BEEF-vdW predicts that a (001) film of NiBiSe (about 9 Å thick, with As for the outermost Bi) has a work function φ of 4.92 eV.
vdW-DF predicts that a (11-20) slab of LaIrAl2 (space group R3m) (6.5 Å thick) has a work function φ of 3.35 eV.
DFT (PBEsol) predicts that the (100) surface of Co4Pd3 (space group Immm) (6.5 Å film) has a work function φ of 4.55 eV.
r2SCAN meta-GGA predicts that a (10-11) slab of CaSn2Bi2 (space group R-3m) (3.9 Å thick) has a work function φ of 4.37 eV.
r2SCAN meta-GGA predicts that a (10-10) slab of Ca2RuGa3 (space group P63/mmc) (14.2 Å thick) has a work function φ of 2.64 eV.
r2SCAN meta-GGA gives a thin (110)-oriented layer of PtPdCu2 (approximately 8 Å thick, with Ag on the outermost Cu sites) a work function φ of 4.84 eV.
DFT-LDA gives a (100) film of YCu2Si2 (about 8 Å thick) a work function φ of 4.16 eV.
DFT (PBEsol) predicts that the (11-20) surface of Hf2ZnN (space group R-3m) (8.0 Å film) has a work function φ of 3.33 eV.
HSE12s+SOC predicts that a (11-20) slab of SrPtZn (space group P-6m2) (4.3 Å thick) has a work function φ of 2.86 eV.
rVV10 predicts that a freestanding sheet of Pt4SSe4Te3 (space group Pm) (layer count 2) (remark: doubtful) has a work function φ of 4.69 eV.
r2SCAN+SOC predicts that a (311) slab of L1₂-ordered Pt3Ag (5.9 Å thick) has a work function φ of 5.06 eV.
rev-vdW-DF2 gives a thin (10-10)-oriented layer of CaBi (ca. 13 Å thick) a work function φ of 3.00 eV.
r2SCAN meta-GGA predicts that a (001) slab of MnFe2 (space group Fmmm) (6.0 Å thick) has a work function φ of 4.90 eV.
r2SCAN meta-GGA predicts that a (100) slab of CaNi4Sb2 (space group P42/mnm) (11.3 Å thick) has a work function φ of 3.86 eV.
DFT (PBEsol) predicts that the (100) surface of YPt2Cu (space group I4/mmm) (6.1 Å film) has a work function φ of 3.87 eV.
r2SCAN+rVV10 gives a (100) slab of Ag2Al (space group P4/nmm) (10.0 Å thick) a work function φ of 4.24 eV.